Computed values

When Cu7Fe [No. 139] is calculated with PET-OMat-S (machine-learned potential), the V/N is 11.9 Å^3/atom.